r2SCAN+rVV10 predicts that MoOCl4 adsorbed on Si(110):H with one Si–H bond per top-layer atom (1.25 nm² cell) (remark: an electron probably moves on adsorption) has a closest approach of the molecule's Mo to any surface H atom of 2.85 Å.